DFT results

formula & space group & functional & result \\
\hline
K$_2$TlInCl$_6$ & R3, No. 146 & r2SCAN + spin-orbit coupling & valence-band spin splitting 0.00 meV; spin splitting of the conduction band 0.00 meV; conduction-band spin-splitting constant α 0.11 eV Å \\
AgHgBr2Cl & P21/m & r2SCAN + spin-orbit coupling & valence-band spin splitting 0.00 meV; linear spin-splitting coefficient for holes 0.00 eV Å; spin splitting of the conduction band 0.00 meV; conduction-band spin-splitting constant α 0.00 eV Å \\